DFT results

Crystal  Space group  System  Functional  Result
rhombohedral indium selenide (In3Se4)  R-3m, rhombohedral  wavelength: 633, thickness: 10  r2SCAN  polarization contrast in reflectance at 633 nm 5 points
orthorhombic Ba3Pt2Zn3 intermetallic  Cmcm, orthorhombic  -  r2SCAN  theoretical density 7.32 g/cm3; E_compound − E_competing phases 20 meV atom⁻¹; cohesive energy per atom 3.33 eV/atom; density of states at the Fermi energy 0.57 per eV per atom
tetragonal CuGaGeS4  I-4, tetragonal  -  HSE06  minimum direct CB1–CB2 splitting near the CBM (HSE06, up to 5 eV) 0.70 eV
tetragonal La2OSc2Si2  I4/mmm, tetragonal  -  PBEsol  largest atom-resolved magnetic moment 0.13 Bohr magnetons; magnetic polarization J 0.09 T; magnitude of the spin polarization at the Fermi level 9 %
LiNbO3-type zinc metatitanate  -  -  r2SCANh, of the electrons alone, at long wavelengths  refractive index anisotropy (Δn) 0.133; optical refractive index 2.264
monoclinic yttrium indium nitride (YIn3N4)  Cm, monoclinic  -  r2SCAN  bulk elastic modulus 131 GPa
tetragonal sodium tin selenide (NaSn4Se5)  I4/m, tetragonal  -  r2SCAN+rVV10, harmonic  lowest zone-center optical phonon frequency from r2SCAN (imaginary modes shown as negative) 48 cm^-1; highest Γ-point phonon frequency without LO-TO splitting (r2SCAN) 192 cm^-1; softest cell-doubling zone-boundary phonon in r2SCAN (imaginary frequencies given as negative) 33 cm^-1; max. imag. phonon freq. (r2SCAN, listed as negative, 0 if none) 0 cm^-1; max. phonon freq. (r2SCAN) 192 cm^-1; r2SCAN phonon frequency averaged over all modes 98 cm^-1
tetragonal pentamolybdenum trisilicide(101) surface  -  -  r2SCAN  surface formation energy 2.4 J/m^2